{"compound": "RbIn2As2", "space_group": "C2/m", "system": "(100) surface", "method": "r2SCAN+rVV10", "surface energy per unit area [J/m²]": 0.42}